Calculated properties

With r²SCAN, we obtain for AgBa2FeO6 [#225] (remark: not the ground state) a lowest zone-center optical phonon frequency (negative if imaginary) of 113.4 1/cm.
Calculations on F6TlZn [#2] with rVV10 (remark: doubtful: it relaxed to a cell whose proportions differ from the given one's by over 8%) yield a lowest zone-center optical phonon frequency (negative if imaginary) of 106.3 1/cm.
Calculations on AsAuBa2 [#160] with GGA-PBEsol yield a lowest zone-center optical phonon frequency (negative if imaginary) of 51.66 1/cm, a mean phonon thermal conductivity κph at a temperature of 300 K of 0.821 W/mK, a phonon thermal conductivity perpendicular to the c-axis at 300 K of 0.860 W/mK, a c-axis lattice thermal conductivity at 300 K of 0.742 W/mK and an orientation-averaged phonon thermal conductivity at 300 K for isotopically pure material of 0.821 W/mK.
Calculations on PtTe [R-3m] (-1.6% biaxial strain in the (0001) plane) with r²SCAN+D3(BJ) yield a lowest zone-center optical phonon frequency (negative if imaginary) of 90.69 1/cm.
Calculations on Cd2SSe [#141] (external pressure of 2 GPa) with GGA-PBEsol yield a lowest zone-center optical phonon frequency (negative if imaginary) of 46.00 1/cm.
Calculations on F6PdTl2 [#225] with GGA-PBEsol yield a lowest zone-center optical phonon frequency (negative if imaginary) of 39.05 1/cm, an average high-frequency dielectric constant of 3.135, a long-wavelength index of refraction (isotropic average) of 1.770 and a double refraction (ne − no) of 0.000.
Calculations on MgO2Sr [#123] with MACE-MPA-0 (machine-learned potential) yield a lowest zone-center optical phonon frequency (negative if imaginary) of -226.0 1/cm.
With r²SCAN, we obtain for Ta3Ge5As [C2] a lowest zone-center optical phonon frequency (negative if imaginary) of 92.51 1/cm.